Computed values

HCN(ads) → CH(ads) + N(ads) on Ti₅Si₃(0001) with mixed Si/Ti termination by rev-vdW-DF2 (remark: the program warned about an electronic state) -> C-N distance in the transition state (breaking bond) 2.23 Å, magnitude of the transition state's imaginary frequency (rigid slab) 201 cm-1, net Bader charge on the adsorbate in the transition state -2.40 e, zero-point correction to the forward barrier -0.08 eV
the reaction CH2NH2* → CH2* + NH2* on Al-terminated NiAl(100) by rev-vdW-DF2 -> C-N distance in the transition state (breaking bond) 2.44 Å, magnitude of the transition state's imaginary frequency (rigid slab) 313 cm-1, net Bader charge on the adsorbate in the transition state -1.32 e, zero-point correction to the forward barrier -0.18 eV
CH₃C(C)(CH₃)NH₂* → CH₃C(C)CH₃* + NH₂* on W(110) by rev-vdW-DF2 -> C-N distance in the transition state (breaking bond) 1.96 Å, magnitude of the transition state's imaginary frequency (rigid slab) 453 cm-1, net Bader charge on the adsorbate in the transition state -1.07 e, zero-point correction to the forward barrier -0.11 eV